oxidative addition reaction IrH(CO)3 + H2 → IrH3(CO)3 in the gas phase | ωB97X-D3(BJ) | H–H distance of the broken bond in the product: 2.10 Å | Mayer bond index of the former H–H bond in the product: 0.05 | newly formed Ir–H bond distance in the product: 1.62 Å | Ir–H Mayer bond order in the product (new bond): 0.80 | Hirshfeld charge on Ir in the product: -0.02 e
gas-phase oxidative addition Ru(acac)2(CO) + H2 → RuH2(acac)2(CO), acac: acetylacetonate | ωB97X-D3(BJ) (remark: a species has a lower, rearranged form) | H–H distance of the broken bond in the product: 2.70 Å | Mayer bond index of the former H–H bond in the product: 0.00 | newly formed Ru–H bond distance in the product: 1.60 Å | Ru–H Mayer bond order in the product (new bond): 0.69 | Hirshfeld charge on Ru in the product: 0.45 e
gas-phase addition reaction of VOCl3 with H2 giving VH(OH)Cl3 | ωB97X-D3(BJ) | H–H distance of the broken bond in the product: 3.15 Å | Mayer bond index of the former H–H bond in the product: 0.00 | newly formed V–H bond distance in the product: 1.54 Å | V–H Mayer bond order in the product (new bond): 0.86 | newly formed H–O bond distance in the product: 0.97 Å | H–O Mayer bond order in the product (new bond): 0.91
gas-phase transition state en route from MoO2F2 and H2 to the addition product Mo(OH)2F2, reaction path with 2S+1 = 1 | ωB97X-D3(BJ) | breaking H-H bond distance: 1.06 Å | Mayer BO (H-H, breaking): 0.44 | H-O distance (shorter forming bond): 1.28 Å | H-O Mayer bond order (shorter forming bond): 0.43 | H-O distance (longer forming bond): 1.29 Å | H-O Mayer bond order (longer forming bond): 0.43
gas-phase addition reaction of RuO4 with H2 giving RuH(O)3(OH) | ωB97X-D3(BJ) (remark: a species has a lower, rearranged form) | H–H distance of the broken bond in the product: 2.76 Å | Mayer bond index of the former H–H bond in the product: 0.00 | newly formed Ru–H bond distance in the product: 1.60 Å | Ru–H Mayer bond order in the product (new bond): 0.78 | newly formed H–O bond distance in the product: 0.98 Å | H–O Mayer bond order in the product (new bond): 0.92
gas-phase oxidative addition MoCp2 + H2 → MoH2Cp2 | ωB97X-D3(BJ) | H–H distance of the broken bond in the product: 2.04 Å | Mayer bond index of the former H–H bond in the product: 0.00 | newly formed Mo–H bond distance in the product: 1.67 Å | Mo–H Mayer bond order in the product (new bond): 0.84 | Hirshfeld charge on Mo in the product: 0.35 e
saddle point for the gas-phase SiH4 + HCl → SiH3Cl + H2 protonolysis reaction, reaction path with 2S+1 = 1 | ωB97X-D3(BJ) | hydrogen–hydrogen separation in the developing bond: 0.91 Å | Mayer bond order of the forming H-H bond: 0.47
transition state of the gas-phase silylation SiH2Cl2 + SiH2Cl2 → SiHCl2SiHCl2 + H2, reaction path with 2S+1 = 1 | ωB97X-D3(BJ) | hydrogen–hydrogen separation in the developing bond: 1.14 Å | Mayer bond order of the forming H-H bond: 0.26
TS of the oxidative addition Pt(CH3)2(CO)2(g) + H2(g) → PtH2(CH3)2(CO)2(g), reaction path with 2S+1 = 1 | ωB97X-D3(BJ) | breaking H-H bond distance: 1.05 Å | Mayer BO (H-H, breaking): 0.47 | r(Pt–H) for the bond being formed: 1.66 Å | Mayer bond index for the forming Pt-H bond: 0.50
gas-phase oxidative addition Ru(chd)(CO)2 + H2 → RuH2(chd)(CO)2, chd: 1,3-cyclohexadiene | ωB97X-D3(BJ) (remark: a species has a lower, rearranged form; the path may end in a higher isomer of the product) | H–H distance of the broken bond in the product: 3.19 Å | Mayer bond index of the former H–H bond in the product: 0.00 | Ru-H distance (shorter new bond in the product): 1.63 Å | Ru-H Mayer bond order (shorter new bond in the product): 0.74 | Ru-H distance (longer new bond in the product): 1.65 Å | Ru-H Mayer bond order (longer new bond in the product): 0.78
transition state of the gas-phase oxidative addition MoCp2 + H2 → MoH2Cp2, via the spin-triplet route | ωB97X-D3(BJ) | breaking H-H bond distance: 1.00 Å | Mayer BO (H-H, breaking): 0.42 | Mo-H distance (shorter forming bond): 1.74 Å | Mo-H Mayer bond order (shorter forming bond): 0.52 | Mo-H distance (longer forming bond): 1.75 Å | Mo-H Mayer bond order (longer forming bond): 0.52
the transition state of the gas-phase oxidative addition Rh(CH2CHCH2)(CO)2 + H2 → RhH2(CH2CHCH2)(CO)2, singlet path, step 2 of 2 | ωB97X-D3(BJ) | internuclear distance R(H-H) of the bond that undergoes scission: 1.18 Å | Mayer bond order of the H-H bond cleaved in the reaction: 0.32 | d(Rh–H) for the bond formed by the reaction: 1.61 Å
the transition state of the gas-phase oxidative addition Ni(CO)3 + H2 → NiH2(CO)3, singlet path, step 2 of 2 | ωB97X-D3(BJ) | internuclear distance R(H-H) of the bond that undergoes scission: 2.34 Å | Mayer bond order of the H-H bond cleaved in the reaction: 0.00 | Ni···H separation for the shorter bond made in the reaction: 1.45 Å | bond order from Mayer analysis of the shorter Ni–H bond formed on going from reactants to products: 0.71 | Ni–H bond length (longer bond formed by the reaction): 1.57 Å | nickel–hydrogen Mayer bond order for the longer bond formed during the reaction: 0.65
gas-phase addition reaction of MoO2Br2 with H2 giving Mo(OH)2Br2 | ωB97X-D3(BJ) | H–H distance of the broken bond in the product: 4.20 Å | Mayer bond index of the former H–H bond in the product: 0.00 | newly formed H–O bond distance in the product: 0.97 Å | H–O Mayer bond order in the product (new bond): 0.93 | Hirshfeld charge on Mo in the product: 0.71 e